Crystal, Space group, Theory, Result, observed
monoclinic Al5CuTe8, C2, r2SCAN and r2SCAN+rVV10, refractive index for light polarized at θ = 11° from z and φ = 0° from x 2.771; refractive index for light polarized at θ = 79° from z and φ = 180° from x 2.783; refractive index for light polarized along the b axis 2.787, -
tetragonal BeSiSb2, I-42d, r2SCAN and r2SCAN+rVV10, no 3.487; n (E ∥ c) 3.472, -
monoclinic RbSbB2O6, Cc, r2SCAN meta-GGA, refractive index for light polarized at θ = 46° from z and φ = 180° from x 1.646; refractive index for light polarized along the b axis 1.714; refractive index for light polarized at θ = 44° from z and φ = 0° from x 1.736, -
rhombohedral ordered Ba0.5Sr0.5Te0.5Se0.5, R3m, r2SCAN and r2SCAN+rVV10, no 2.270; n (E ∥ c) 2.267, -
CdInPS, R3m, r2SCAN meta-GGA, no 2.745; n (E ∥ c) 2.667, -
MgCd4S5, I-4, r2SCAN and r2SCAN+rVV10, no 2.244; n (E ∥ c) 2.244, -
Mg2InTaN4, I-42m, r2SCAN meta-GGA, no 2.358; n (E ∥ c) 2.175, -
hexagonal SrBF10P, P-62m, r2SCAN meta-GGA, no 1.365; n (E ∥ c) 1.368, -
AuCN, P6mm, r2SCAN meta-GGA, no 2.500; n (E ∥ c) 2.510, -
monoclinic bismuth titanate, -, r2SCAN meta-GGA, refractive index for light polarized at θ = 64° from z and φ = 0° from x 2.461; refractive index for light polarized at θ = 26° from z and φ = 180° from x 2.475; refractive index for light polarized along the b axis 2.559, Bi4Ti3O12 (phase not stated): refractive index 2.6725 (at 589 nm)
monoclinic ordered ZnSiSb0.5As1.5, C2, r2SCAN meta-GGA, refractive index for light polarized at θ = 0° from z and φ = 180° from x 3.417; refractive index for light polarized along the b axis 3.466; n (E ∥ a) 3.531, -
alpha-lithium amide, I-4, r2SCAN meta-GGA, no 1.608; n (E ∥ c) 1.620, -